Computed values

With DFT-PBEsol, we obtain for TiNbRu2 (Fm-3m) a volume of 15 Å³ per atom.
With r²SCAN+rVV10, we obtain for a (31-1)-oriented surface of Tl2Sn2S3 (C2/c) a surface energy of 0.3 J/m².
With r²SCANh, we obtain for Re3CoOs (P21/m) a formation energy of 0.0 eV per atom.
Calculations on AuAlSnTe4 (I-4) (temperature: 600, bands: hse06, carriers: holes, doping: 19) with phonons at Γ and the response to a field (r²SCAN+rVV10) yield a static permittivity, as AMSET was given it of 14.4 and a polar phonon's effective energy of 19 meV.
Calculations on spinel CuCr2Te4 with DFT-r2SCAN yield a density of 6.40 g/cm³, an energy above competing phases of -32 meV/atom, a cohesive energy of 3.25 eV/atom and a states at Fermi level of 0.34 per eV per atom. Experimentally, CuCr2Te4 (Fd-3m) has a density of 6.67 g/cm³ (spinel).
Calculations on hexagonal Sb2Te (P-3m1) with r²SCAN+rVV10 yield a mean linear thermal expansion at 300 K in the full quasi-harmonic approximation by r2SCAN of 18.6 10⁻⁶/K and a share of the positive part of the expansion at 300 K that modes with a negative Grüneisen parameter cancel, by r2SCAN with dispersion forces of 2 %.
With DFT-PBEsol, we obtain for HfTiMoC3 (R-3m) a density of 9.31 g/cm³, an energy above competing phases of 90 meV/atom and a states at Fermi level of 0.25 per eV per atom.
Calculations on Li13Ni6Ge5O21F3 (Cm) with DFT-r2SCAN yield a shear modulus of 80 GPa and a Young's modulus of 199 GPa.
Calculations on ThSnNSeI (P4/nmm) with DFT-HSE06 yield a net magnetic moment of 0.0 μB per atom.
Calculations on Cr3Mn2Cu2Al3Si8 (P4/mmm) with DFT-r2SCAN yield a formation energy of -0.3 eV per atom.
Calculations on a (010)-oriented surface of CuS2 (Pnnm) with r²SCAN+rVV10 yield a surface energy of 0.5 J/m².
Calculations on Ba4Bi2S (Pbam) with r²SCAN+rVV10 yield a density of 5.42 g/cm³, an energy above competing phases of 102 meV/atom and a cohesive energy of 3.88 eV/atom.
Calculations on AlS (P63/mmc) with DFT-r2SCAN yield a shear modulus of 16 GPa and a Young's modulus of 40 GPa.
With r²SCAN+rVV10, we obtain for WO3 (P4/nmm) a density of 6.96 g/cm³, an energy above competing phases of 18 meV/atom and a cohesive energy of 6.55 eV/atom. In the lab, WO3 (P21/c) shows a density of 7.16 g/cm³ (specific gravity) and a cohesive energy of 2439.8 kJ/mol (atomisation enthalpy at 298 K).
With G0W0 with spin-orbit coupling, we obtain for HgAlSi5As3 (P1) a theoretical band gap of 1.5 eV.
Calculations on AgBi4Rh7SnSe11 (R3) with r²SCAN+rVV10 yield a volume of 20 Å³ per atom.
With DFT-r2SCAN, we obtain for Li4MgZn12Ga12 (I-43m) a ratio of the second-greatest to the greatest of the three principal plasma energies of 1, a share of sunlight that a flat surface absorbs of 20 %, a transmittance of daylight through a film 10 nm thick of 9 %, a plasmonic quality −ε1/ε2 at 250 nm of 3.32, a reflectance at 250 nm of 84 % and a contrast of the reflectance between polarisations at 250 nm of 0 points.
Calculations on NaBaMgGaSe2S2 (P-4) with DFT-r2SCAN yield a density of 3.82 g/cm³ and a cohesive energy of 3.85 eV/atom.
With strained cells' levels (r²SCAN, without spin-orbit coupling), we obtain for Ag2ZnGeTe4 (I-4) (temperature: 900, bands: hse06, carriers: holes, doping: 19) a holes' deformation potential of 3.0 eV.
Calculations on C40 VSi2 (P6422) with DFT-r2SCAN yield a formation energy of -0.5 eV per atom. In experiments on it, the formation enthalpy is -125.52 kJ/mol (298 K).
Calculations on CrTi2V2O8 (P1) with r²SCAN+U yield a largest atomic moment of 2.33 μB, a magnetisation of 0.09 T and a lead of parallel spins over the best other order of -59 meV per magnetic atom.
With r²SCAN+rVV10, we obtain for ordered Cd0.25Zn0.75CN2 (I-42m) a formation energy of -0.1 eV per atom.
Calculations on Sb2TeS2 (Pnma) (temperature: 900, bands: hse06, carriers: holes, doping: 19) with AMSET without the carriers' screening of phonons (r²SCAN's bands fitted to HSE06's, with spin-orbit coupling) yield a mobility of holes at 900 K by AMSET of 1 cm²/(V s), a mobility of holes at 900 K by AMSET along the second-best axis of 1 cm²/(V s), a share of polar phonons in the pure crystal's scattering of holes at 900 K of 92 %, a rate at which polar phonons scatter holes in the pure crystal at 900 K of 715.7 per ps, a mobility with 10¹⁹ holes per cm³ at 900 K by AMSET of 1 cm²/(V s) and a conductivity with 10¹⁹ holes per cm³ at 900 K by AMSET of 2 S/cm.
With DFT-HSE06, we obtain for ordered GeTe0.5Se0.5 (R-3m) a formation energy of -0.1 eV per atom.